Calculated properties

SiF2I2(ads) on IrSi(011) (b < a < c setting) with outermost Si layer by rev-vdW-DF2 -> F–Si bond distance in the adsorbate 1.59 Å, Si–I bond distance in the adsorbate 2.44 Å
Si2H6* dissociation to 2 SiH3* on Mo(110) pre-covered with 10.7 F atoms/nm², 1.12 nm² surface supercell by harmonic transition-state theory on rev-vdW-DF2 (remark: this method missed its lab check on clean surfaces' barriers; the layer has a lower arrangement that the search missed; any barrier to entering the layer is left out; only an estimate, as no saddle converged; further bonds break past the saddle) -> log10 of the reactive sticking coefficient at 300 °C, neglecting site blocking by the layer -1.7